DFT results

We ran DFT (PBEsol) on Ta2Co2Ag (P4/mbm, no. 127) and found that its bulk modulus B_0 is 215 GPa.